First-principles data

[B3LYP-D4/C-PCM] first intermediate in the aqueous cleavage of the B-O bond of B(OH)2-OB(OH)2 (a cluster model of B2O3) by water, 3 further explicit waters, in pure water, associative path; at this point: adduct: B-O distance (bond to the leaving group) = 1.468 Å
[DFT-r2SCAN] the Σ17 (334)[1-10] symmetric tilt grain boundary in fcc Ir (remark: this method missed its lab check): grain boundary energy = 1.441 J/m², excess volume per area = 0.24 Å